Q: What does PBE0-D3(BJ)//ωB97X-D3(BJ) give for the gas-phase dissociative ionization e⁻ + BBr3(thf) → BBr2(thf)⁺ + Br + 2 e⁻ (thf: tetrahydrofuran) (remark: not checked against measurements)?
A: The E_th (thermochemical, 0 K) is 9.11 eV.

Task: estimate the DD-r2SCAN result for a B–vacancy defect pair (BSi–VGe) in zinc-blende Si0.5Ge0.5 (ordered compound, not a random alloy, M_tot(q = 0) = 1 μB, M_tot(q = -1) = 0 μB) (remark: the same atoms are lower as another defect; the spin is unsure).
Answer: total mass-weighted distortion ΔQ (0/-1) 5.33 amu^½ Å and largest shift in atomic position between the relaxed 0 and -1 charge states 0.53 Å